ωB97X-D3(BJ) run on gas-phase formation of NbH4Cl and SiH3Cl from NbH3Cl2 and SiH4 via ligand exchange finished: Nb–H internuclear separation for the new bond in the first-listed product = 1.78 angstrom, MBO of the newly formed Nb–H bond in product 1 = 0.96, charge on Nb in the first product from Hirshfeld population analysis = 0.66 e, d(Si–Cl) of the new bond in the second product = 2.05 angstrom, Si-Cl Mayer BO (bond formed, product 2) = 1.13, q_Hirshfeld(Si) in product 2 = 0.34 e